According to r2SCAN molecular dynamics, the recoil ejection of HfF3 from the surface of fluorinated monoclinic HfO2(001), with 7.6 bridging F per nm², then modified (O replaced by 2 F: 0.9 per nm²) (kick along the outward normal to the group HfF3 as a whole with ligands that it shared with its neighbours, which has 4 Hf-O and 3 F-Hf bonds to the surface and whose Hf lies 2.30 Å below the highest atom, 1.06 nm² cell at 0 K, one trajectory after a recoil of 23.94 eV, the departing fragment being the kicked atoms with any ligands that hung on them, less any that have broken away) (remark: may be off, as the trajectory didn't conserve energy well) has a force pulling the departing fragment back (at 276.93 fs) of -1.12 eV/Å.